Ru substituting for Nb in WC-type NbN (No. 187) (1 in 18) was studied in r2SCAN+SOC, where its density of states within about 0.4 eV of the Fermi level equals 0.145 states/eV per atom. IrPtNi3Al5(110) surface (No. 99) (4.1 Å film) was studied in DFT (r2SCAN), where its mean distance to the nearest neighbour equals 2.463 Å, its distance between the film's outermost nuclei equals 2.212 Å and its shortest distance between two atoms equals 2.414 Å.